| Crystal | Case | Theory | Remark | Relative TS energy ΔETS (w.r.t. the gas-phase reactant and guest-free glass) [eV] | Activation energy relative to the molecule's lowest-energy state next to the bond [eV] |
|---|---|---|---|---|---|
| methylated silica glass (SiCOH) with three Si atoms for every two methyl groups (simulation cell Si27C18O45H54) | reaction Si-O + CH3OH → Si-OCH3 + H-O of one molecule with one Si-O bond, at one 1.63 Å bond picked for a low transition state and for a low product, with the attacked Si bonded to 4 O, and the leaving O to 2 Si at an angle of 126° to the bond | rev-vdW-DF2 on r2SCAN+rVV10 geometries | barely checked against measurements; the glass is a bond-switching model; probably about 0.2 eV too low, to judge by coupled cluster on molecules | 0.70 | 1.18 |